Calculated properties

Within PBE+D3(BJ), wurtzite gallium antimonide is found to have a volume of 28.8 Å³/atom.